At the r2SCAN+rVV10 level, the (100) facet of Cu3In3SiSe8 [P-4] (outermost layer a half-occupied layer of CuIn2, subsurface 2 Se) shows an isotropic surface stress f (tensile positive) of 0.3 N/m.